- Ru2CoIrSi8 in R-3m: PBEsol mean atomic volume 14.5 Å³/atom